Within PBEsol, GaAl2BP4 in Pm is found to have a lowest optical phonon frequency at Γ (imaginary shown as negative) of 106.7 1/cm.
Cu2HgSiSeS2Te in Cm, monoclinic (under uniaxial strain of -1.5% in the [100] direction, other dimensions fixed) was studied in HSE06, where its lowest optical phonon frequency at Γ (imaginary shown as negative) equals 20.15 1/cm.
Within PBEsol, Ir2Co4AlGa5 in I4/mmm, tetragonal is found to have a lowest optical phonon frequency at Γ (imaginary shown as negative) of 90.07 1/cm.
Within rigid-ion Morse (force field), Zn2ZrO4 in Imma is found to have a lowest optical phonon frequency at Γ (imaginary shown as negative) of 100.3 1/cm.
Y10PN in P2/m (+3% biaxial strain in the (001) plane) was studied in r2SCAN, where its lowest optical phonon frequency at Γ (imaginary shown as negative) equals 33.96 1/cm.
BeZn3S4 in P-43m, cubic was studied in LDA, where its lowest optical phonon frequency at Γ (imaginary shown as negative) equals 96.12 1/cm, its mean electronic dielectric constant ε∞ equals 5.988, its orientationally averaged refractive index in the long-wavelength limit equals 2.447 and its birefringence (ne − no) equals 0.000.
MgScPt in Cmcm, orthorhombic was studied in PBEsol, where its lowest optical phonon frequency at Γ (imaginary shown as negative) equals 67.71 1/cm, its λe-ph equals 0.338 and its 300 K electron mean free path equals 6.539 nm.
Within PBEsol, LiClF6 in R-3, rhombohedral (remark: doubtful) is found to have a lowest optical phonon frequency at Γ (imaginary shown as negative) of -109.2 1/cm.
Within optPBE-vdW, Ag2BiAsO6 in C2 is found to have a lowest optical phonon frequency at Γ (imaginary shown as negative) of 62.22 1/cm.
Na2CdSTe in P3m1, trigonal ([1-100], [0001] shear strain component = +3.38%) was studied in SOGGA, where its lowest optical phonon frequency at Γ (imaginary shown as negative) equals 77.93 1/cm.
HfZr3Au8 in Immm was studied in PET-OMAD-S (machine-learned potential), where its lowest optical phonon frequency at Γ (imaginary shown as negative) equals 41.02 1/cm.
Ba4As2HBr in R-3m (-1.5% biaxial strain in the (0001) plane) was studied in r2SCAN, where its lowest optical phonon frequency at Γ (imaginary shown as negative) equals 30.14 1/cm, its mean electronic dielectric constant ε∞ equals 5.822 and its orientationally averaged refractive index in the long-wavelength limit equals 2.413.